Computed values

PET-OMat-S (machine-learned potential) gives CaPdGa4 intermetallic (space group Cmcm, orthorhombic) (remark: without LO-TO splitting) an ω_max(Γ) of 221 cm-1.
DFT (r2SCAN) gives La3Y2ScO9 (space group P3m1) an average volume per atom of 15 Å³/atom.